Computed values

formula  space group  theory  remark  electron effective mass m* [m0]
LaAuS$_{2}$  P2$_{1}$/m  PBEsol+D3  doubtful  0.55
MgLu$_{2}$TiO$_{6}$  R-3  r2SCAN  doubtful  2.81
ordered In$_{0.5}$Al$_{1.5}$O$_{3}$  Cm  r2SCAN+rVV10  -  0.36
LiGaS$_{2}$  P-4m2  MGGAC  -  0.29
MgCrO$_{4}$  P2$_{1}$/c  GAM  -  4.13
Al$_{3}$As$_{3}$Si$_{3}$SeS$_{2}$  P31m  SCAN+rVV10  -  0.50
LaHfNbO$_{6}$  P-31c  r2SCAN-L  doubtful  3.63
NaRa$_{2}$O$_{6}$I  Fm-3m  WC  -  0.43
Rb$_{2}$TeBr$_{4}$I$_{2}$  I4/m  HISS  -  0.52
InSeO3F  #11  HSEsol+SOC  -  0.59
ordered Ba$_{1.5}$Sr$_{0.5}$GeS$_{4}$  Pm  PBEsol  doubtful  0.74
K$_{4}$InI$_{4}$Br  Cm  r2SCAN  doubtful  0.43